First-principles data

freestanding anatase (I41/amd) TiO<sub>2</sub> (101) slab with 6 cation layers, p(2×1), clean surfaces, 1 Al on Ti sites plus 1 H interstitial per 39 Å², dopants in the central layers; one-shot HSE06 on r2SCAN+rVV10 orbitals and geometries (remark: not checked against measurements); solution energy (taking up corundum and H2O and giving off rutile TiO2): 0.296 eV per Al
substrate-free ZrO<sub>2</sub> film 6 cation layers thick, cut parallel to the (001) plane of the monoclinic P21/c crystal, 2×1 surface cell, unpassivated surfaces, 2 Al_Zr and 1 V_O per 54 Å² supercell, dopants in the first (outermost) cation layer; one-shot HSE06 on r2SCAN+rVV10 orbitals and geometries (remark: not checked against measurements); E<sub>sol</sub>(Al) w.r.t. α-Al₂O₃ and monoclinic ZrO<sub>2</sub>: 0.299 eV per Al